Computed values

threefold-coordinated Si atom with one dangling bond and three Si neighbours, near the interface between HfO2 and Si(001), 0.6 Å into the Si from interface 1, the upper (001) face of Si against HfO2, total charge 0, reaction: Si-H + NH3 → Si-NH2 + H2 / HISS + transition-state theory with a kT/h prefactor (remark: one path at one site in one model; the bonds that change differ from those named; not checked against measurements) / base-10 logarithm of the zero-point-corrected forward rate in s⁻¹ at 125 °C: 9.9 / base-10 logarithm of the zero-point-corrected forward rate in s⁻¹ at 400 °C: 11.3 / zero-point-corrected log10 of the reverse reaction rate in s⁻¹ at 125 °C: 4.9 / zero-point-corrected log10 of the reverse reaction rate in s⁻¹ at 400 °C: 8.4
Si dangling bond backed by two O and one Si near the SiO2/Si(001) interface (model 2), 0.9 Å into the amorphous SiO2 from interface 1, total charge 0, reaction: Si-Cl + H2O → Si-OH + HCl / HISS + transition-state theory with a kT/h prefactor (remark: one path at one site in one model; not checked against measurements) / base-10 logarithm of the zero-point-corrected forward rate in s⁻¹ at 125 °C: -5.9 / base-10 logarithm of the zero-point-corrected forward rate in s⁻¹ at 400 °C: 2.0 / zero-point-corrected log10 of the reverse reaction rate in s⁻¹ at 125 °C: -10.2 / zero-point-corrected log10 of the reverse reaction rate in s⁻¹ at 400 °C: -0.5